Simulation summary

Crystal & Symmetry & Case & Method & Remark & N(E) within ~0.2 eV of E_F [states/eV per atom] \\
\hline
YGa2InN4 & I-4m2 & on the lattice of YSc2InN4 & PBEsol & doubtful & 0.034 \\
ordered Sn0.5Ge0.5 & P6_3mc & - & r2SCAN & - & 0.018 \\